First-principles data

- MgIn₂SnP₄ (I4̄2m): r2SCAN+rVV10 with independent particles and r2SCAN+rVV10's gap, at long wavelengths Δn(ω→0) in the IPA 0.018, independent-particle refractive index in the long-wavelength limit 3.04